Computed values

We ran rev-vdW-DF2 on the reaction Rh(hfac)(CO)2* → Rh(CF3C(O)CC(CF3)O)(CO)2* + H* on Rh(211) precovered with 10.1 H per nm² (1.78 nm² cell, hfac: hexafluoroacetylacetonate) (remark: this method missed its lab check on clean surfaces' barriers; the barrier may be far too high, as the path may not begin at the reactant's lowest pose) and found that its activation barrier from the adsorbed reactant is 1.21 eV and its energy of the transition state relative to the gas-phase reactant is -1.74 eV.

When HCOOH* dissociation to COOH* and H* on the Ir(111) surface at a Cp precoverage of 1.9 nm⁻² (slab area 1.61 × 10⁻¹⁴ cm² per cell) is calculated with optB88-vdW//rev-vdW-DF2 (remark: the same calculation in rev-vdW-DF2 missed its lab check on clean surfaces' barriers; the layer has a lower arrangement that the search missed), the activation barrier from the adsorbed reactant is 0.50 eV and the reverse activation barrier from the separately adsorbed products is 1.32 eV.

When BH3* dissociation to BH2* + H* on N(CH3)2/Mo(110) with 2.7 N(CH3)2 species/nm² (slab area 1.12 × 10⁻¹⁴ cm² per cell) is calculated with rev-vdW-DF2 (remark: this method missed its lab check on clean surfaces' barriers), the activation barrier from the adsorbed reactant is 0.29 eV, the reverse activation barrier from the separately adsorbed products is 0.56 eV and the energy of the transition state less that on the clean surface, both relative to the gas is -0.15 eV.

We ran optB88-vdW//rev-vdW-DF2 on the reaction Ru(EtCp)(dmpd)* → Ru(CH3C(CH2)CHC(CH2)CH2)(EtCp)* + H* on Ru(10-15) precovered with 1.2 dmpd per nm² (1.69 nm² cell, dmpd: 2,4-dimethylpentadienyl) (remark: the same calculation in rev-vdW-DF2 missed its lab check on clean surfaces' barriers) and found that its activation barrier from the adsorbed reactant is 0.78 eV and its energy of the transition state relative to the gas-phase reactant is -1.35 eV.

When the dissociation of adsorbed CH3CH2CH2C into adsorbed CH3CH2CHC and H on Ni/Si-terminated NiSi(010) (b < a < c setting) is calculated with r²SCAN+rVV10//rev-vdW-DF2 (remark: the same calculation in rev-vdW-DF2 missed its lab check), the activation barrier from the adsorbed reactant is 0.57 eV.

We ran optB88-vdW//rev-vdW-DF2 on the reaction Hf(HN(CH3)2)(N(CH3)2)3N* → Hf(N(CH3)2)3N* + HN(CH3)2* on Hf/N-terminated HfN(100) (remark: the same calculation in rev-vdW-DF2 missed its lab check; only an estimate, as no saddle converged) and found that its activation barrier from the adsorbed reactant is 0.95 eV.

We ran r²SCAN+rVV10//rev-vdW-DF2 on the reaction ScI2* → ScI* + I* on Sc/Si-terminated ScSi(010) (axes c < a < b) (remark: the same calculation in rev-vdW-DF2 missed its lab check) and found that its activation barrier from the adsorbed reactant is 1.00 eV.

When Si3H8* dissociation into SiH3SiHSiH3* and H* on the Si-terminated (112) surface of tetragonal MoSi2 with 14.5 preadsorbed F atoms per nm² (slab area 1.24 × 10⁻¹⁴ cm² per cell) is calculated with RPBE//rev-vdW-DF2 (remark: the surface itself rearranges; the layer rearranges into a lower form than its reference; the layer has a lower arrangement that the search missed; counts from the reactant's rearranged layer; may include a further rebuilding of the surface; the reactant is unbound in this method, so this means little), the activation barrier from the adsorbed reactant is 1.68 eV.

We ran optB88-vdW//rev-vdW-DF2 on the reaction Ru(acac)3* → Ru(CH3C(O)CC(CH3)O)(acac)2* + H* on Al-terminated RuAl(100) precovered with 1.9 CH3CH(CH2)CH3 per nm² (1.61 nm² cell, acac: acetylacetonate) (remark: the same calculation in rev-vdW-DF2 missed its lab check on clean surfaces' barriers) and found that its activation barrier from the adsorbed reactant is 2.32 eV and its energy of the transition state less that on the clean surface, both relative to the gas is -0.08 eV.

When the reaction TiBr4* → TiBr3* + Br* on Si-terminated C54-TiSi2(111) precovered with 17.6 H per nm² (1.36 nm² cell) is calculated with rev-vdW-DF2 (remark: this method missed its lab check on clean surfaces' barriers; the surface itself rearranges; an adsorbed state may be short-lived; the layer has a lower arrangement that the search missed; the search may have missed a lower arrangement of the layer; may include a further rebuilding of the surface), the activation barrier from the adsorbed reactant is 0.81 eV.

When the reaction Si2H6* → 2 SiH3* on Co/Si-terminated CoSi(100) precovered with 2.6 acac per nm² (1.56 nm² cell, acac: acetylacetonate) is calculated with r²SCAN+rVV10//rev-vdW-DF2 (remark: the same calculation in rev-vdW-DF2 missed its lab check on clean surfaces' barriers; the surface itself rearranges; the layer rearranges into a higher form than its reference, and a lower one may exist; it may split as it lands; the barrier may be too high, as the path starts above the reactants' lowest state; the slab's lower magnetic state isn't used), the activation barrier from the adsorbed reactant is 1.24 eV.

When the reaction SiHCl3* → SiCl3* + H* on Si-terminated MnP-type RhSi(011) (axes b < a < c) precovered with 3.8 PF3 per nm² (1.58 nm² cell) is calculated with RPBE//rev-vdW-DF2 (remark: the reactant is unbound in this method, so this means little), the activation barrier from the adsorbed reactant is 1.14 eV.

When the reaction SiH2I2* → SiHI2* + H* on Si-terminated CoSi2(111) precovered with 2.7 Me-amd per nm² (1.49 nm² cell, Me-amd: N,N'-dimethylacetamidinate) is calculated with optB88-vdW//rev-vdW-DF2 (remark: the same calculation in rev-vdW-DF2 missed its lab check on clean surfaces' barriers; the layer has a lower arrangement that the search missed; the barrier may be too low, as DFT didn't follow the whole path), the activation barrier from the adsorbed reactant is 0.50 eV and the energy of the transition state relative to the gas-phase reactant is -0.38 eV.

We ran RPBE//rev-vdW-DF2 on the Al(CH3)2ClI* → Al(CH3)2Cl* + I* step on Al-terminated D0₂₃-ZrAl3(110) (remark: the saddle is mainly another motion than the bond's breaking) and found that its activation barrier from the adsorbed reactant is 0.57 eV.

We ran r²SCAN+rVV10//rev-vdW-DF2 on the elementary step CH3N(CH)CH2CH2N(CH3)CH3* + * → CH3N(CH3)CH2CH2NCH3* + CH* on Al-terminated Ni2Al3(10-11) (remark: the same calculation in rev-vdW-DF2 missed its lab check) and found that its activation barrier from the adsorbed reactant is 0.73 eV.

We ran rev-vdW-DF2 on the reaction Ni(cyclo[CCHCHCHCH])(NO)* → Ni(NO)* + cyclo[CCHCHCHCH]* on Al-terminated NiAl(100) (remark: this method missed its lab check; an adsorbate's ring lies on the surface, and has nearly left its metal; a lower path, on which other bonds change too, may exist) and found that its activation barrier from the adsorbed reactant is 0.80 eV.

When the reaction CH3CHCH2* → CH3CHCH* + H* on Al/Cu-terminated η2-CuAl(001) (axes b < c < a) is calculated with optB88-vdW//rev-vdW-DF2 (remark: the same calculation in rev-vdW-DF2 missed its lab check), the activation barrier from the adsorbed reactant is 1.25 eV and the energy of the transition state relative to the gas-phase reactant is -0.13 eV.

We ran r²SCAN+rVV10//rev-vdW-DF2 on C5H6(a) → C5H5(a) + H(a) on Ti5Si3(0001) (Si/Ti-terminated) (remark: the same calculation in rev-vdW-DF2 missed its lab check; run without spin, with rev-vdW-DF2's change with spin added; the program warned about an electronic state) and found that its activation barrier from the adsorbed reactant is 0.58 eV and its energy of the transition state relative to the gas-phase reactant is -1.80 eV.

When the reaction Si2H6* → SiH3SiH2* + H* on Si-terminated PtSi(011) (axes b < a < c) precovered with 3.8 CH2CHCH2 per nm² (slab area 1.58 × 10⁻¹⁴ cm² per cell) is calculated with r²SCAN+rVV10//rev-vdW-DF2 (remark: the same calculation in rev-vdW-DF2 missed its lab check on clean surfaces' barriers; the saddle has no imaginary mode on a rigid slab; the barrier may be too low, as DFT didn't follow the whole path), the activation barrier from the adsorbed reactant is 0.56 eV, the reverse activation barrier from the separately adsorbed products is 1.19 eV and the energy of the transition state relative to the gas-phase reactant is 0.18 eV.